DFT results

1. tantalum mononitride (P-6m2), interstitial argon (Ar_i), energetically most favorable site, Ar dislodges N and takes its place, 6 Ta and 4 N around Ar, host N moved off regular sites: r²SCAN QTAIM atomic charge q(Ar) -0.44 e, Ar Bader volume 12.0 Å³